DFT results

According to PBEsol (partly with r²SCAN force constants) + T-matrix and Boltzmann transport, magnesium on the boron site (Mg_B) in c-boron nitride (charge state +1, 2 unpaired electrons, free-carrier scattering neglected, defect concentration 1 × 10²⁰ cm⁻³) (remark: the same calculation in r2SCAN missed its lab check on dopants that give free carriers; the defect's scattering is probably a little low; leaves out scattering by the defect's spin or reorientation; rough, as its spin state depends on the k-points) has a reduction in lattice thermal conductivity at 300 K of 57 % and a defect-induced thermal resistivity at 300 K of 1.6 m K/kW.

According to HSE06 (partly with r²SCAN force constants) + T-matrix and Boltzmann transport, Ti on Si's site in 4H-SiC (space group P63mc) (4H polytype, quasi-cubic (k) Si site, neutral, 1e20 defects/cm³, averaged over directions) (remark: the same calculation in r2SCAN missed its lab check; from a small supercell, whose images affect the defect strongly) has a reduction in lattice thermal conductivity at 300 K of 46 % and a defect-induced thermal resistivity at 300 K of 1.8 m K/kW.

According to PBEsol (partly with r²SCAN force constants) + T-matrix and Boltzmann transport, Sn on Ga's site in ZnInGaO4 (space group R3m) (ordered model, charge +1, no free-carrier scattering, 1e20 defects/cm³, averaged over directions) (remark: the same calculation in r2SCAN missed its lab check on dopants that give free carriers; the defect's scattering is probably a little low; the real, disordered material conducts heat much less well; probably a little high, from the phonon mesh) has a reduction in lattice thermal conductivity at 300 K of 6.5 % and a defect-induced thermal resistivity at 300 K of 3.0 m K/kW.

According to PBEsol (partly with r²SCAN force constants) + T-matrix and Boltzmann transport, cadmium on the gallium site (Cd_Ga) in hexagonal gallium mononitride (charge state -1, free-carrier scattering neglected, defect concentration 1 × 10²⁰ cm⁻³, directionally averaged) (remark: the same calculation in r2SCAN missed its lab check on dopants that give free carriers; the defect's scattering is probably a little low) has a reduction in lattice thermal conductivity at 300 K of 48 % and a defect-induced thermal resistivity at 300 K of 4.0 m K/kW.